According to r²SCAN on HSE06 geometries, the C-C pair (C(N)–C(N)) in BN (space group #216) (charge +1, spin 1/2, about C2v symmetry, nucleus: B with 4 N at 1.54 to 1.56 Å, 3.83 Å from the atom with the most spin, mean of 2 alike) (remark: in a test radical the isotropic part was over 25% off the all-electron value) has a ¹¹B Fermi contact term A_iso of 1.22 MHz and a ¹¹B anisotropic hyperfine constant b (A∥ = a + 2b) of 1.80 MHz.